Relaxed structures from a DFT study of atomic N adsorbed on Ir(111) precovered with 7.8 Cl per nm²

They can include metastable forms and reference structures, such as a clean host or a free molecule. Learned potentials proposed many of the starting structures, and made any amorphous part.

A slab (Cl8Ir96N), relaxed in rev-vdW-DF2 with the first 64 atoms held:
105
Lattice="10.9144 0 0 -5.4572 9.4522 0 0 0 27.5" pbc="T T F"
Ir 1.364 0.788 6
Ir 4.093 0.788 6
Ir 6.822 0.788 6
Ir 9.55 0.788 6
Ir 0 3.151 6
Ir 2.729 3.151 6
Ir 5.457 3.151 6
Ir 8.186 3.151 6
Ir -1.364 5.514 6
Ir 1.364 5.514 6
Ir 4.093 5.514 6
Ir 6.822 5.514 6
Ir -2.729 7.877 6
Ir 0 7.877 6
Ir 2.729 7.877 6
Ir 5.457 7.877 6
Ir 0 0 8.228
Ir 2.729 0 8.228
Ir 5.457 0 8.228
Ir 8.186 0 8.228
Ir -1.364 2.363 8.228
Ir 1.364 2.363 8.228
Ir 4.093 2.363 8.228
Ir 6.822 2.363 8.228
Ir -2.729 4.726 8.228
Ir 0 4.726 8.228
Ir 2.729 4.726 8.228
Ir 5.457 4.726 8.228
Ir -4.093 7.089 8.228
Ir -1.364 7.089 8.228
Ir 1.364 7.089 8.228
Ir 4.093 7.089 8.228
Ir 0 1.575 10.456
Ir 2.729 1.575 10.456
Ir 5.457 1.575 10.456
Ir 8.186 1.575 10.456
Ir -1.364 3.938 10.456
Ir 1.364 3.938 10.456
Ir 4.093 3.938 10.456
Ir 6.822 3.938 10.456
Ir -2.729 6.301 10.456
Ir 0 6.301 10.456
Ir 2.729 6.301 10.456
Ir 5.457 6.301 10.456
Ir -4.093 8.665 10.456
Ir -1.364 8.665 10.456
Ir 1.364 8.665 10.456
Ir 4.093 8.665 10.456
Ir 1.364 0.788 12.684
Ir 4.093 0.788 12.684
Ir 6.822 0.788 12.684
Ir 9.55 0.788 12.684
Ir 0 3.151 12.684
Ir 2.729 3.151 12.684
Ir 5.457 3.151 12.684
Ir 8.186 3.151 12.684
Ir -1.364 5.514 12.684
Ir 1.364 5.514 12.684
Ir 4.093 5.514 12.684
Ir 6.822 5.514 12.684
Ir -2.729 7.877 12.684
Ir 0 7.877 12.684
Ir 2.729 7.877 12.684
Ir 5.457 7.877 12.684
Ir 2.735 0.005 14.894
Ir 8.19 0.009 14.895
Ir 1.375 2.357 14.886
Ir 4.091 2.355 14.894
Ir 6.837 2.361 14.902
Ir 9.545 2.359 14.903
Ir 0.001 4.732 14.903
Ir 5.465 4.736 14.902
Ir -1.355 7.076 14.902
Ir 1.359 7.081 14.894
Ir 4.102 7.084 14.888
Ir 6.817 7.078 14.902
Ir -2.721 4.722 14.95
Ir 2.734 4.719 14.963
Ir 0.005 9.449 14.961
Ir -5.449 9.451 14.963
Ir 0.021 1.542 17.081
Ir 5.461 1.543 17.078
Ir -1.333 3.92 17.126
Ir 1.404 3.937 17.081
Ir 4.075 3.94 17.074
Ir 6.812 3.926 17.134
Ir -2.722 6.316 17.134
Ir 2.739 6.269 17.078
Ir 5.429 6.318 17.149
Ir -4.103 8.679 17.074
Ir -1.334 8.677 17.077
Ir 1.35 8.673 17.072
Ir 4.126 8.671 17.078
Ir 8.201 1.522 17.15
Ir 2.743 1.567 17.156
Ir 0.053 6.314 17.15
N -2.711 4.716 18.269
Cl 0.08 3.103 18.994
Cl 5.391 3.104 18.989
Cl 2.733 7.874 18.953
Cl -2.718 7.959 18.989
Cl 2.733 1.574 19.488
Cl 8.195 1.557 19.475
Cl 0.023 6.3 19.475
Cl 5.458 6.304 19.474

A slab (Cl8Ir96N), relaxed in rev-vdW-DF2 with the first 64 atoms held:
105
Lattice="10.9144 0 0 -5.4572 9.4522 0 0 0 27.5" pbc="T T F"
Ir 1.364 0.788 6
Ir 4.093 0.788 6
Ir 6.822 0.788 6
Ir 9.55 0.788 6
Ir 0 3.151 6
Ir 2.729 3.151 6
Ir 5.457 3.151 6
Ir 8.186 3.151 6
Ir -1.364 5.514 6
Ir 1.364 5.514 6
Ir 4.093 5.514 6
Ir 6.822 5.514 6
Ir -2.729 7.877 6
Ir 0 7.877 6
Ir 2.729 7.877 6
Ir 5.457 7.877 6
Ir 0 0 8.228
Ir 2.729 0 8.228
Ir 5.457 0 8.228
Ir 8.186 0 8.228
Ir -1.364 2.363 8.228
Ir 1.364 2.363 8.228
Ir 4.093 2.363 8.228
Ir 6.822 2.363 8.228
Ir -2.729 4.726 8.228
Ir 0 4.726 8.228
Ir 2.729 4.726 8.228
Ir 5.457 4.726 8.228
Ir -4.093 7.089 8.228
Ir -1.364 7.089 8.228
Ir 1.364 7.089 8.228
Ir 4.093 7.089 8.228
Ir 0 1.575 10.456
Ir 2.729 1.575 10.456
Ir 5.457 1.575 10.456
Ir 8.186 1.575 10.456
Ir -1.364 3.938 10.456
Ir 1.364 3.938 10.456
Ir 4.093 3.938 10.456
Ir 6.822 3.938 10.456
Ir -2.729 6.301 10.456
Ir 0 6.301 10.456
Ir 2.729 6.301 10.456
Ir 5.457 6.301 10.456
Ir -4.093 8.665 10.456
Ir -1.364 8.665 10.456
Ir 1.364 8.665 10.456
Ir 4.093 8.665 10.456
Ir 1.364 0.788 12.684
Ir 4.093 0.788 12.684
Ir 6.822 0.788 12.684
Ir 9.55 0.788 12.684
Ir 0 3.151 12.684
Ir 2.729 3.151 12.684
Ir 5.457 3.151 12.684
Ir 8.186 3.151 12.684
Ir -1.364 5.514 12.684
Ir 1.364 5.514 12.684
Ir 4.093 5.514 12.684
Ir 6.822 5.514 12.684
Ir -2.729 7.877 12.684
Ir 0 7.877 12.684
Ir 2.729 7.877 12.684
Ir 5.457 7.877 12.684
Ir 8.185 0 14.918
Ir -1.364 2.372 14.935
Ir 1.373 2.361 14.919
Ir 4.091 2.354 14.897
Ir 6.84 2.358 14.903
Ir 0.002 4.719 14.874
Ir 5.464 4.739 14.901
Ir -4.086 7.077 14.93
Ir -1.362 7.082 14.873
Ir 1.37 7.089 14.86
Ir 4.095 7.084 14.915
Ir -5.453 9.451 14.851
Ir -2.722 9.451 14.92
Ir 5.461 0.005 14.963
Ir 2.74 4.72 14.957
Ir 8.184 4.722 14.954
Ir 0.031 6.309 17.002
Ir -4.102 8.669 17.044
Ir 4.117 8.67 17.042
Ir 5.46 1.543 17.078
Ir 8.187 1.522 17.14
Ir 0.01 1.55 17.055
Ir 1.378 3.945 17.1
Ir 4.074 3.944 17.074
Ir 6.82 3.933 17.135
Ir 2.709 6.293 17.097
Ir 1.356 8.638 17.101
Ir -1.345 8.651 17.097
Ir 2.735 1.568 17.161
Ir -1.297 3.916 17.199
Ir -2.707 6.345 17.196
Ir 5.417 6.318 17.154
N 8.184 4.706 18.281
Cl 5.384 3.104 18.989
Cl -5.439 9.451 18.985
Cl 1.956 7.423 19.138
Cl 0.21 3.984 19.206
Cl -1.911 7.627 19.2
Cl 8.173 1.529 19.459
Cl 2.728 1.567 19.478
Cl 5.424 6.299 19.471

A slab (Cl8Ir96), relaxed in rev-vdW-DF2 with the first 64 atoms held:
104
Lattice="10.9144 0 0 -5.4572 9.4522 0 0 0 27.5" pbc="T T F"
Ir 1.364 0.788 6
Ir 4.093 0.788 6
Ir 6.822 0.788 6
Ir 9.55 0.788 6
Ir 0 3.151 6
Ir 2.729 3.151 6
Ir 5.457 3.151 6
Ir 8.186 3.151 6
Ir -1.364 5.514 6
Ir 1.364 5.514 6
Ir 4.093 5.514 6
Ir 6.822 5.514 6
Ir -2.729 7.877 6
Ir 0 7.877 6
Ir 2.729 7.877 6
Ir 5.457 7.877 6
Ir 0 0 8.228
Ir 2.729 0 8.228
Ir 5.457 0 8.228
Ir 8.186 0 8.228
Ir -1.364 2.363 8.228
Ir 1.364 2.363 8.228
Ir 4.093 2.363 8.228
Ir 6.822 2.363 8.228
Ir -2.729 4.726 8.228
Ir 0 4.726 8.228
Ir 2.729 4.726 8.228
Ir 5.457 4.726 8.228
Ir -4.093 7.089 8.228
Ir -1.364 7.089 8.228
Ir 1.364 7.089 8.228
Ir 4.093 7.089 8.228
Ir 0 1.575 10.456
Ir 2.729 1.575 10.456
Ir 5.457 1.575 10.456
Ir 8.186 1.575 10.456
Ir -1.364 3.938 10.456
Ir 1.364 3.938 10.456
Ir 4.093 3.938 10.456
Ir 6.822 3.938 10.456
Ir -2.729 6.301 10.456
Ir 0 6.301 10.456
Ir 2.729 6.301 10.456
Ir 5.457 6.301 10.456
Ir -4.093 8.665 10.456
Ir -1.364 8.665 10.456
Ir 1.364 8.665 10.456
Ir 4.093 8.665 10.456
Ir 1.364 0.788 12.684
Ir 4.093 0.788 12.684
Ir 6.822 0.788 12.684
Ir 9.55 0.788 12.684
Ir 0 3.151 12.684
Ir 2.729 3.151 12.684
Ir 5.457 3.151 12.684
Ir 8.186 3.151 12.684
Ir -1.364 5.514 12.684
Ir 1.364 5.514 12.684
Ir 4.093 5.514 12.684
Ir 6.822 5.514 12.684
Ir -2.729 7.877 12.684
Ir 0 7.877 12.684
Ir 2.729 7.877 12.684
Ir 5.457 7.877 12.684
Ir 2.734 0.007 14.902
Ir 8.192 0.007 14.902
Ir 1.373 2.358 14.894
Ir 4.089 2.354 14.902
Ir 6.83 2.358 14.894
Ir 9.547 2.354 14.901
Ir 0.006 4.733 14.901
Ir 5.463 4.733 14.901
Ir -1.355 7.084 14.894
Ir 1.361 7.08 14.902
Ir 4.102 7.084 14.895
Ir 6.818 7.081 14.901
Ir -2.719 4.721 14.962
Ir 2.738 4.721 14.962
Ir -5.448 9.447 14.962
Ir 0.009 9.447 14.962
Ir 0.011 1.543 17.081
Ir 5.468 1.543 17.081
Ir -1.377 3.945 17.075
Ir 1.398 3.946 17.081
Ir 4.08 3.946 17.076
Ir 6.854 3.945 17.079
Ir -2.718 6.27 17.079
Ir 2.739 6.269 17.081
Ir -4.106 8.672 17.076
Ir -1.331 8.671 17.081
Ir 1.352 8.672 17.076
Ir 4.126 8.671 17.081
Ir 2.742 1.567 17.157
Ir 8.199 1.567 17.156
Ir 0.014 6.294 17.156
Ir 5.471 6.293 17.156
Cl 0.008 3.146 18.947
Cl 5.465 3.146 18.948
Cl -2.721 7.872 18.948
Cl 2.737 7.872 18.949
Cl 2.74 1.569 19.485
Cl 8.198 1.571 19.485
Cl 0.01 6.293 19.485
Cl 5.471 6.294 19.485
